Simulation summary

Crystal	Method	Remark	Thermochemical threshold at 0 K [eV]
gas-phase ion-pair formation e⁻ + AsH2(OiPr) → AsH(OiPr)⁺ + H⁻ + e⁻	r²SCAN-D4//ωB97X-D3(BJ)	not checked against measurements	9.88